formula  symmetry  system  functional  remark  result
rutile O2Sn  P4_2/mnm, tetragonal  Zn–H complex (Zn_Sn–H_i), charge state -1  r²SCAN  such values missed their lab check  initial-state ΔBE(O 1s) vs. defect-free crystal (single atom at r = 1.4 Å from defect center) 0.66 eV; initial-state ΔBE(O 1s) vs. defect-free crystal (single atom at r = 1.7 Å from defect center) -0.84 eV; initial-state ΔBE(O 1s) vs. defect-free crystal (single atom at r = 2.2 Å from defect center) -0.88 eV; initial-state ΔBE(O 1s) vs. defect-free crystal (single atom at r = 2.4 Å from defect center) -1.19 eV; initial-state ΔBE(O 1s) vs. defect-free crystal (single atom at r = 2.7 Å from defect center) -0.95 eV; initial-state O 1s BE shift vs. pristine bulk (one atom at 3.0 Å from the defect center, lower-valued of 2 distinct environments there) -1.07 eV
monoclinic HfO2  P2_1/c, monoclinic  Te at the O position (TeO), charge state 0, at the O site coordinated by 3 Hf at 2.04–2.14 Å  r²SCAN  such values missed their lab check  initial-state O 1s core-level binding-energy shift relative to the perfect crystal (single atom 3.0 Å from the defect center, highest value among 3 inequivalent sites at that distance) 0.03 eV; initial-state ΔBE(O 1s) vs. defect-free crystal (single atom at r = 3.1 Å from defect center) 0.03 eV; initial-state ΔBE(O 1s) vs. defect-free crystal (single atom at r = 3.2 Å from defect center) 0.20 eV; initial-state ΔBE(O 1s) vs. defect-free crystal (single atom at r = 3.8 Å from defect center) 0.23 eV; initial-state ΔBE(O 1s) vs. defect-free crystal (single atom at r = 4.2 Å from defect center) 0.26 eV; initial-state ΔBE(O 1s) vs. defect-free crystal (single atom at r = 4.4 Å from defect center) 0.37 eV
anatase O2Ti  I4_1/amd, tetragonal  vacant Ti site (VTi), charge state -4  r²SCAN  such values missed their lab check  O 1s binding-energy shift from the defect-free crystal in the initial-state approximation (average of 4 atoms 2.0 Å from the defect center) -0.61 eV; O 1s binding-energy shift from the defect-free crystal in the initial-state approximation (average of 2 atoms 2.3 Å from the defect center) -0.82 eV; O 1s binding-energy shift from the defect-free crystal in the initial-state approximation (average of 2 atoms 3.9 Å from the defect center) -0.30 eV
monoclinic ZrO2  P21/c  Ir on Zr's site, charge -1  r²SCAN  such values missed their lab check  initial-state ΔBE(O 1s) vs. defect-free crystal (single atom at r = 2.9 Å from defect center) -0.82 eV; initial-state ΔBE(O 1s) vs. defect-free crystal (single atom at r = 3.4 Å from defect center) -0.13 eV; initial-state ΔBE(O 1s) vs. defect-free crystal (single atom at r = 3.7 Å from defect center) -0.13 eV; initial-state ΔBE(O 1s) vs. defect-free crystal (single atom at r = 5.4 Å from defect center) -0.25 eV; initial-state ΔBE(O 1s) vs. defect-free crystal (single atom at r = 5.5 Å from defect center) -0.24 eV
ordered Hf0.5Zr0.5O2  Pc, monoclinic  N in an interstitial position (N_i), polar orthorhombic phase, alternating Hf/Zr (001) layers, charge state -1, O site coordinated by 2 Zr (2.04–2.16 Å) and 1 Hf (2.13 Å)  r²SCAN  such values missed their lab check  initial-state ΔBE(O 1s) vs. defect-free crystal (single atom at r = 0.7 Å from defect center) 1.09 eV; initial-state ΔBE(O 1s) vs. defect-free crystal (single atom at r = 2.5 Å from defect center) -0.13 eV; O 1s binding-energy shift from the defect-free crystal in the initial-state approximation (average of 2 atoms 2.7 Å from the defect center) -0.15 eV; initial-state ΔBE(O 1s) vs. defect-free crystal (single atom at r = 2.8 Å from defect center) -0.06 eV; initial-state ΔBE(O 1s) vs. defect-free crystal (single atom at r = 2.9 Å from defect center) -0.20 eV; initial-state O 1s BE shift vs. pristine bulk (one atom at 3.0 Å from the defect center, lower-valued of 2 distinct environments there) -0.30 eV
bixbyite In2O3  Ia-3, cubic  Ga–vacancy complex (GaIn–VO), charge state +2, at the In site coordinated by 6 O at 2.13–2.23 Å  r²SCAN  such values missed their lab check  O 1s binding-energy shift from the defect-free crystal in the initial-state approximation (average of 2 atoms 3.4 Å from the defect center) 0.79 eV; initial-state ΔBE(O 1s) vs. defect-free crystal (single atom at r = 3.8 Å from defect center) 0.92 eV; O 1s binding-energy shift from the defect-free crystal in the initial-state approximation (average of 2 atoms 4.3 Å from the defect center) 0.70 eV
sapphire (Al2O3)  -  C–Cl complex (CAl–ClO), charge state +2  r²SCAN  such values missed their lab check  O 1s binding-energy shift from the defect-free crystal in the initial-state approximation (average of 2 atoms 1.2 Å from the defect center) 3.17 eV; initial-state ΔBE(O 1s) vs. defect-free crystal (single atom at r = 1.6 Å from defect center) 3.22 eV; initial-state ΔBE(O 1s) vs. defect-free crystal (single atom at r = 2.5 Å from defect center) 1.00 eV; O 1s binding-energy shift from the defect-free crystal in the initial-state approximation (average of 2 atoms 2.8 Å from the defect center) 0.96 eV; O 1s binding-energy shift from the defect-free crystal in the initial-state approximation (average of 2 atoms 3.1 Å from the defect center) -0.94 eV; O 1s binding-energy shift from the defect-free crystal in the initial-state approximation (average of 2 atoms 4.3 Å from the defect center) 1.34 eV
OZn  -  F–Mg complex (FO–MgZn), charge state +1  r²SCAN  such values missed their lab check  O 1s binding-energy shift from the defect-free crystal in the initial-state approximation (average of 3 atoms 2.4 Å from the defect center) 0.16 eV; initial-state ΔBE(O 1s) vs. defect-free crystal (single atom at r = 3.0 Å from defect center) 0.54 eV; O 1s binding-energy shift from the defect-free crystal in the initial-state approximation (average of 2 atoms 3.4 Å from the defect center) 0.53 eV; O 1s binding-energy shift from the defect-free crystal in the initial-state approximation (average of 2 atoms 3.9 Å from the defect center) 0.54 eV
low quartz (O2Si)  -  C–Sn complex (CSi–SnSi), charge state 0  r²SCAN  such values missed their lab check  initial-state ΔBE(O 1s) vs. defect-free crystal (single atom at r = 0.8 Å from defect center) 0.67 eV; initial-state ΔBE(O 1s) vs. defect-free crystal (single atom at r = 1.9 Å from defect center) 0.67 eV; initial-state O 1s BE shift vs. pristine bulk (one atom at 2.5 Å from the defect center, lower-valued of 2 distinct environments there) 0.02 eV; initial-state O 1s core-level binding energy shift relative to the pristine crystal for an atom 2.5 Å from the defect center (higher value of 2 inequivalent site types at that distance) 0.56 eV; initial-state ΔBE(O 1s) vs. defect-free crystal (single atom at r = 2.6 Å from defect center) 0.54 eV; initial-state ΔBE(O 1s) vs. defect-free crystal (single atom at r = 2.9 Å from defect center) 0.01 eV
β-Ga2O3  C2/m  Al on Ga's site next to interstitial O, charge 0, on the Ga site with 6 O at 1.94 to 2.07 Å and the O site with 3 Ga at 1.84 to 1.94 Å  r²SCAN  such values missed their lab check  initial-state ΔBE(O 1s) vs. defect-free crystal (single atom at r = 0.9 Å from defect center) 1.58 eV; initial-state ΔBE(O 1s) vs. defect-free crystal (single atom at r = 1.4 Å from defect center) 0.97 eV; initial-state ΔBE(O 1s) vs. defect-free crystal (single atom at r = 2.0 Å from defect center) 0.16 eV; initial-state ΔBE(O 1s) vs. defect-free crystal (single atom at r = 2.1 Å from defect center) -0.07 eV; initial-state O 1s BE shift vs. pristine bulk (one atom at 2.6 Å from the defect center, lower-valued of 2 distinct environments there) -0.21 eV; initial-state O 1s core-level binding energy shift relative to the pristine crystal for an atom 2.6 Å from the defect center (higher value of 2 inequivalent site types at that distance) -0.11 eV
GaInO4Zn  P2/m, monoclinic  Al–Al complex (AlGa–AlZn), Ga/Zn row ordering, q = +1  r²SCAN  such values missed their lab check  initial-state ΔBE(O 1s) vs. defect-free crystal (single atom at r = 0.8 Å from defect center) 0.18 eV; initial-state O 1s BE shift vs. pristine bulk (one atom at 2.4 Å from the defect center, lower-valued of 2 distinct environments there) 0.06 eV; initial-state O 1s core-level binding energy shift relative to the pristine crystal for an atom 2.4 Å from the defect center (higher value of 2 inequivalent site types at that distance) 0.37 eV; initial-state O 1s BE shift vs. pristine bulk (one atom at 2.5 Å from the defect center, lower-valued of 2 distinct environments there) 0.03 eV; initial-state O 1s core-level binding energy shift relative to the pristine crystal for an atom 2.5 Å from the defect center (higher value of 2 inequivalent site types at that distance) 0.36 eV; initial-state ΔBE(O 1s) vs. defect-free crystal (single atom at r = 2.6 Å from defect center) 0.48 eV
Si2N2O  Cmc21  O on N's site next to a vacancy of N, charge 0  r²SCAN  such values missed their lab check  initial-state ΔBE(O 1s) vs. defect-free crystal (single atom at r = 1.5 Å from defect center) 0.44 eV; initial-state ΔBE(O 1s) vs. defect-free crystal (single atom at r = 2.2 Å from defect center) 0.14 eV; initial-state ΔBE(N 1s) vs. defect-free crystal (single atom at r = 2.3 Å from defect center) 0.15 eV; initial-state ΔBE(N 1s) vs. defect-free crystal (single atom at r = 2.4 Å from defect center) -0.07 eV; initial-state ΔBE(O 1s) vs. defect-free crystal (single atom at r = 2.7 Å from defect center) 0.07 eV; initial-state ΔBE(O 1s) vs. defect-free crystal (single atom at r = 3.4 Å from defect center) 0.06 eV